Calculations on an In atom (neighbours O at 2.07, 2.15, 2.19, 2.29 and 2.42 Å; H at 1.91 Å; nearest metal In at 3.22 Å; 1.91 Å from the defect) at an O vacancy holding one H (charge -1; as H on metal; the missing O was bonded to 3 In; nearest metals In at 1.8 Å, In at 2.1 Å, In at 2.4 Å, In at 3.4 Å and In at 3.6 Å) in amorphous indium zinc oxide with an atomic In:Zn ratio of 5:1 with LAK ΔSCF on r²SCAN geometries (remark: not checked against measurements; a learned potential made the glass; it may ionize in a larger cell; metals trap two of the electrons, and in HSE06 such forms are almost never as stable as charge +1; without the cell's charged background, about 0.2 eV higher per unit of positive charge) yield an E$_{B}$(In 3d) − ⟨E$_{B}$(In 3d, defect-free film)⟩ of 0.10 eV.
Calculations on the C$_{O}$ defect in m-zirconium(IV) oxide (on the O site with 3 Zr neighbours at a mean 2.09 Å, net spin 1 μB at charge +5 and 0 μB at charge +4, in a metastable form at charge +4) with DD-r²SCAN (remark: it has rearranged away from the named sites; one charge is never the lowest (negative U); the host also self-traps holes; such values missed their lab check) yield a vertical emission energy for radiative hole capture at charge state +4 of 1.27 eV and a vertical optical ionization energy, hole to the valence band, initial charge state +5 of 4.82 eV.
Calculations on a C atom (bonded to 3 H and C; one of 2 alike) of intact adsorbed acetone on F-terminated m-HfO$_{2}$($\bar{1}$11) (18.3 F nm⁻²) (coverage 0.76 per nm²) with r²SCAN ΔSCF on r²SCAN+rVV10 geometries (remark: its lab check passed, but had no case like this; the surface is metastable, as it has a lower form; a bond of the surface opens) yield a C 1s BE (vs. E$_{vac}$ of the adsorbate-free surface, one-point calibration to experiment) of 291.66 eV.
With r²SCAN+rVV10 on r²SCAN geometries, we obtain for (001) cleavage of niobium monophosphide (I4$_{1}$md) (NbAs-type structure, cut between atomic planes 1.91 Å apart, with Nb outermost on one side and P on the other) (remark: not checked against measurements; r2SCAN probably overstates the clean faces' magnetism; the clean faces are a reconstruction, which may need heat to form) a relaxed work of separation W$_{sep}$ in the 1×1 surface cell (both surfaces combined) of 3.82 J m⁻².
With HSE06 ΔSCF on r²SCAN+rVV10 geometries, we obtain for a C atom (in a molecule with no bond to the surface; bonded to 3 H and C; one of 6 alike) of intact adsorbed SiH2(NHtBu)2 on (0001) face of beta-Si$_{3}$N$_{4}$ bearing 6.0 NH$_{2}$ and 6.0 NH species per square nanometre (coverage 0.67 per nm²) (remark: not checked against measurements) a core-level C 1s binding-energy shift (relative to C bonded to 3 H and C in gaseous SiH2(NHtBu)2) of -1.19 eV.
Calculations on O-vacancy defect near the interface of an amorphous ZrO$_{2}$ film on amorphous Al$_{2}$O$_{3}$ (1.9 Å into the amorphous Al2O3 from interface 1) with r²SCAN (remark: one site in one model; the glass itself may hold the carrier; includes a wider rearrangement of the stack; a lower structure may be missing; the same calculation in HSE06 missed its lab check) yield a Fermi level above the amorphous ZrO$_{2}$ VBM at which charge states +2 and 0 have equal formation energy of 3.73 eV.
With HSE06 ΔSCF on r²SCAN+rVV10 geometries, we obtain for a B atom (in BCl2; bonded to 2 Cl, and to O of the surface) of the adsorbed product of the step BCl3 → BCl2* + Cl* on bare alpha-Al$_{2}$O$_{3}$ (0001) (coverage 0.73 per nm²) (remark: not checked against measurements; the product may have lower forms; less sure, as electrons probably drifted into a level that the hole pulls down) a B 1s CLS relative to B coordinated to 3 Cl in an isolated BCl$_{3}$ molecule of -0.27 eV.
Calculations on Ru(EtCp)2 adsorbed on bare Ti(0001) (coverage 0.84 per nm², intact) with r²SCAN+rVV10 (remark: this method missed its lab check; partly dissociated, with a bond stretched by over 18%; may include a change of the slab's magnetic state; the slab's magnetism is unchecked; the slab's magnetism is probably much exaggerated; at best metastable, as a reacted form is lower in r2SCAN+rVV10) yield an E$_{ad}$ (negative values indicate attraction to the surface) of -5.00 eV.